First-principles data

Compound; Case; Theory; Remark; net per-cycle Ru growth at 300 °C [atoms/nm²]; net per-cycle Ru growth at 400 °C [atoms/nm²]
thermal Ru ALD on the Ru(10-15) surface with Ru(PhEt)(1,3-CHD) precursor followed by H2O co-reactant; doses: 10 Pa for 2 s then 100 Pa for 10 s, with 5 s purges, PhEt: ethylbenzene, chd: 1,3-cyclohexadiene; a mean-field microkinetic model on optB88-vdW//rev-vdW-DF2 (worse than guessing on published processes); "this model missed its lab check; every site acts as a step edge in the model; the precursor already loosens a ligand as it lands; the model has no sink for the precursor's carbon, so any that stays limits growth; unlimited, CVD-like growth from an endless supply of gas, with solid C favoured"; 7600; 54000